Calculated properties

With LDA on r2SCAN+rVV10 geometries, we obtain for a cubic-derived (Fm-3m) ZrO2 (110) film with 3 layers of metal ions and vacuum on both sides (clean slab with symmetry constraints) (remark: not checked against measurements) an energy of the crystal that it was cut from relative to the bulk monoclinic (P21/c) phase of 94.9 meV per cation.

With PBEsol on r2SCAN+rVV10 geometries, we obtain for a cubic-derived (Fm-3m) HfO2 (110) film with 7 layers of metal ions and vacuum on both sides (clean slab with symmetry constraints) (remark: not checked against measurements) an energy of the crystal that it was cut from relative to the bulk monoclinic (P21/c) phase of 203.4 meV per cation.

Calculations on a free-standing (101) film of 2 cation layers cut from tetragonal (P42/nmc) Hf0.5Zr0.5O2 (indexed on a 3.6 × 3.6 × 5.2 Å cell, Hf and Zr in alternate planes, in-plane lattice relaxed, with areas as cut, bare) with PBEsol on r2SCAN+rVV10 geometries (remark: not checked against measurements) yield an energy of the crystal that it was cut from relative to the bulk monoclinic (P21/c) phase of 106.6 meV per cation.